DFT results

Ta₂TiW₄ [R-3m, #166] was studied in EAM (force field), where its shear modulus (Hill average) equals 102.7 GPa, its Young's modulus (Hill average) equals 267.2 GPa, its elastic constant C11 equals 380.1 GPa, its elastic constant C12 equals 160.6 GPa, its elastic constant C13 equals 140.0 GPa and its elastic constant C33 equals 370.5 GPa.
Within PET-MAD-S 1.6 (machine-learned potential), OPo₂Rb₆ [P-3m1, #164] is found to have a shear modulus (Hill average) of 4.36 GPa, a Young's modulus (Hill average) of 11.82 GPa, an elastic constant C11 of 29.76 GPa, an elastic constant C12 of 5.93 GPa, an elastic constant C13 of 7.50 GPa and an elastic constant C33 of 21.59 GPa.
Within SevenNet-l3i5 (machine-learned potential), Cu₄NiTa [F-43m, #216] is found to have a shear modulus (Hill average) of 46.31 GPa, a Young's modulus (Hill average) of 130.8 GPa, an elastic constant C11 of 318.4 GPa, an elastic constant C12 of 212.2 GPa, an elastic constant C44 of 42.25 GPa and a Poisson's ratio (Hill average) of 0.412.
Within PET-OMat-S (machine-learned potential), As₂Hg [Pna2₁, #33] is found to have a shear modulus (Hill average) of 16.45 GPa, a Young's modulus (Hill average) of 42.96 GPa, a highest zone-centre vibration of the computed cell of 240.9 cm⁻¹, a Poisson's ratio (Hill average) of 0.306, a longitudinal speed of sound in a polycrystal of 2.972 km/s and a transverse speed of sound in a polycrystal of 1.571 km/s.